{"compound": "(010) CaLa2Ni4Ga2 surface", "space_group": "C2/m, #12", "system": "6.2 Å thick layer", "method": "GGA-PBEsol", "surface energy [J/m²]": 1.3}
{"compound": "LaYBiTe", "space_group": "R3m, #160", "system": "neutral point defect Vac_Y, pure-element reservoirs, 52-atom supercell", "method": "PET-OMat-S (machine-learned potential)", "formation energy [eV]": 1.7}